Calculated properties

[PBEsol] 4H-ZnS [P63mc], started as P63mc (form 2): energy relative to the P63mc (form 1) phase = 0.40 meV atom⁻¹